Simulation summary

Compound	Symmetry	Method	Remark	Most negative phonon frequency [cm-1]	Highest lattice vibrational frequency [cm-1]
orthorhombic Ca2SnO4	Cmce, orthorhombic	DFT (r2SCAN)	has imaginary modes	-141	754